At the r2SCAN level, the (11-20) surface of SnPbSTe (R3m) (6.6 Å film) shows an electron affinity of 3.9 eV.

According to PBE, a freestanding sheet of ZnWO4 (C2/c, monoclinic) (3-layer) has an electron affinity of 4.4 eV.

According to PBEsol+D3, a freestanding sheet of PbSnI4 (P2/m, monoclinic) (2-layer) has an electron affinity of 3.9 eV.

According to HSE06, the (001) surface plane of ordered Zr0.5Ti0.5O2 (P2/c, monoclinic) (10.2-Å-thick slab) has an electron affinity of 3.3 eV.

According to LDA+SOC, a freestanding sheet of rhombohedral WS2 (3-layer) (remark: doubtful) has an electron affinity of 4.2 eV.

According to LDA, a freestanding sheet of YOI (P4/nmm, tetragonal) (2-layer) has an electron affinity of 3.1 eV.

At the PBE+D3 level, a freestanding sheet of ordered Sb2S1.5Se1.5 (P2/m, monoclinic) (2-layer) shows an electron affinity of 5.0 eV.

According to PBE+D3(BJ), a freestanding sheet of Sb2OTe2 (C2/m, monoclinic) (1-layer slab) has an electron affinity of 3.7 eV.